RhMg in R-3m, rhombohedral was studied in DFT-LDA, where its calculated band gap equals 0.00 eV.